Task: estimate the PBE+D4 result for CuPt-ordered In2PAs (R3m) (remark: doubtful).
Answer: modulus of rigidity (Hill average) 26.59 GPa, modulus of elasticity (Hill average) 69.18 GPa, elastic stiffness c11 99.07 GPa, elastic stiffness c12 42.91 GPa, elastic stiffness c13 32.45 GPa and elastic stiffness c33 107.3 GPa

Task: estimate the DFT (PBEsol) result for GaAl5N6 (P3m1, No. 156).
Answer: modulus of rigidity (Hill average) 116.6 GPa, modulus of elasticity (Hill average) 292.7 GPa, elastic stiffness c11 372.8 GPa, elastic stiffness c12 135.2 GPa and elastic stiffness c13 103.8 GPa

Q: What does SevenNet-l3i5 (machine-learned potential) give for ordered Cd0.75Hg0.25S0.75Se0.25 (Pm, No. 6)?
A: The modulus of rigidity (Hill average) is 14.76 GPa and the modulus of elasticity (Hill average) is 40.37 GPa.

Q: What does PET-OMat-S (machine-learned potential) give for Fe2CoPt2Cu3 (Pmm2)?
A: The modulus of rigidity (Hill average) is 64.24 GPa and the modulus of elasticity (Hill average) is 171.2 GPa.